Computed values

## Ni deposition on an Ni(111) substrate by thermal ALD with sequential exposures to NiCl$_2$ and then CH$_3$CH$_2$OH, doses: 10 Pa for 2 s then 100 Pa for 10 s, with 5 s purges
a mean-field microkinetic model on rev-vdW-DF2 (worse than guessing on published processes) results
remark: this model missed its lab check; growth may be false or begin too cold, as the functionals may put it too far downhill; may miss an oxide, with no Hubbard U; no growth of Ni, with solid NiCl2 favoured; growth may be false, as a reactant would probably just condense
net growth per cycle (GPC) of Ni at 200 °C: 0.00 atoms/nm²

## CuAl$_2$ (copper dialuminide) (I4/mcm, No. 140), Zn randomly substituted for Al, 11.9 per 100 lattice sites, or 18% of the Al sites
r²SCAN on PBEsol geometries results
Fermi-level DOS per atom: 0.35 states/(eV atom)

## amorphous In-Ga oxide (In:Ga = 1:2), O atom (bonded to 3 Ga at 1.85 to 1.96 Å) (the higher in coupling of 2 such), defect-free, quenched sample 4
r²SCAN with semicore states results
remark: such values missed their lab check; a learned potential made the glass
¹⁷O quadrupolar coupling constant C_Q: 5.71 MHz

## reaction NiCp(NO)* → Ni(NO)* + (Cp)* on Ni-terminated δ-Ni2Si(100) (axes b < a < c) precovered with 3.8 Cl per nm², 1.05 nm² cell
harmonic transition-state theory on rev-vdW-DF2 results
remark: this method missed its lab check on clean surfaces' barriers; the layer rearranges into a higher form than its reference, and a lower one may exist; an adsorbate's ring lies on the surface, and has nearly left its metal; the barrier may be too high, as the path starts above the reactants' lowest state; may be too fast, as any rise to the separated fragments isn't counted
log10 k$_{fwd}$ (s⁻¹) at 200 °C: 0.4
log10 k$_{fwd}$ (s⁻¹) at 300 °C: 2.8
log10 k$_{fwd}$ (s⁻¹) at 400 °C: 4.4

## alpha-alumina, N–Mg defect pair (N$_\text{O}$–Mg$_\text{Al}$), charge 0, spin 1, about C1 symmetry, nucleus: Al with 5 O at 1.80 to 1.94 Å and 1 N at 2.25 Å, 2.25 Å from the atom with the most spin
r²SCAN on HSE06 geometries results
²⁷Al nuclear quadrupole coupling constant (NQCC): 3.91 MHz
net spin within the atom's Voronoi cell: 0.013 electrons

## SiCl$_4$* → SiCl$_3$* + Cl* on Si-terminated PtSi(011) (b < a < c) with 5.1 F nm⁻² preadsorbed, 1.58 nm² cell
harmonic transition-state theory on optB88-vdW//rev-vdW-DF2 results
remark: the same calculation in rev-vdW-DF2 missed its lab check on clean surfaces' barriers; the surface itself rearranges; the layer rearranges into a higher form than its reference, and a lower one may exist; may be too fast, as any rise to the separated fragments isn't counted
log10 k$_{fwd}$ (s⁻¹) at 200 °C: -7.7
log10 k$_{fwd}$ (s⁻¹) at 300 °C: -4.2
log10 k$_{fwd}$ (s⁻¹) at 400 °C: -1.8
log10 of the reactive sticking coefficient at 300 °C, neglecting site blocking by the layer: -15.9

## Cu2Al3 (P-3m1), randomly placed Al atoms on Cu sites, 6.0 per 100 lattice sites, or 15% of the Cu sites, atoms at rest, averaged over directions
LDA + Kubo-Greenwood on PBEsol geometries results
remark: a cell changed shape, which a film might not allow; it may no longer have this structure
ρ$_0$: 26.2 μΩ cm
residual resistivity per unit defect concentration: 4.4 μΩ cm per % of sites

## an interstitial O2 molecule in amorphous In-Ga-Zn oxide (In:Ga:Zn = 2:1:2), mean over sites beside voids
DD-PBE0 results
remark: a learned potential made the glass; not checked against measurements; it may sooner change its charge at most sites; a lower hop is often missed; one hop doesn't show how mobile it is; the sites that gave a value needn't be typical
lowest E$_m$ (single O$_2$ hop, q = 0): 1.31 eV

## cassiterite (tin dioxide), Re substituting for Sn, in its lowest form at each charge
DFT (r2SCAN) results
remark: one charge would lose its carrier to a band; not checked against measurements
(1+/0) level relative to the valence band maximum: 1.85 eV
pressure coefficient of ε(+1/0) − E$_V$: 14 meV/GPa
d(E$_C$ − E$_T$)/dp, +1/0 level: 40 meV/GPa

## 4H-SiC (P63mc), P on C's site next to Ti on Si's site, on the quasi-cubic site of C and the quasi-cubic site of Si, net spin 0 μB at charge +1 and 1 μB at charge 0
DFT (r2SCAN) results
remark: such values missed their lab check
E$_{rel}$ (q = +1, from the q = 0 geometry): 0.33 eV
dimensionless Huang–Rhys coupling constant S for the defect relaxing in charge state +1 from its charge 0 geometry: 4.8
accepting-mode phonon energy ħΩ for charge state +1, along the +1/0 configuration coordinate: 59 meV
E$_{rel}$ (q = 0, from the q = +1 geometry): 0.32 eV
dimensionless Huang–Rhys coupling constant S for the defect relaxing in charge state 0 from its charge +1 geometry: 4.7
accepting-mode phonon energy ħΩ for charge state 0, along the +1/0 configuration coordinate: 58 meV

## cubic BN (F-43m) doped with Si on 1.56% of the N sites (1.3×10²¹ cm⁻³), periodic array of neutral dopants, at the undoped r2SCAN lattice, site symmetry 3m, no spin-orbit coupling
HSE06 on r²SCAN geometries results
remark: not checked against measurements; another form is close in energy, and other methods may prefer it
impurity potential seen by holes 0.30 eV from E$_V$ at a crystal momentum transfer of 0.75 Å⁻¹ (rms matrix element × V$_{cell}$): 16 eV Å³

## CH$_3$ on N(CH$_3$)$_2$/Mo(110) at a precoverage of 4.5 N(CH$_3$)$_2$/nm², 1.12 nm² cell
rev-vdW-DF2 results
remark: the layer rearranges into a higher form than its reference, and a lower one may exist
shortest interfacial C–Mo bond, adsorbate C to surface Mo: 2.24 Å
length of the longest C-H bond within the adsorbed species: 1.12 Å